How well do first-principles methods describe DySF (P4/nmm)?

Density: lab: 7.31 g/cm³ (tetragonal PbFCl type, X-ray density) | calculated: r2SCAN 7.37 g/cm³; r²SCAN+rVV10 7.45 g/cm³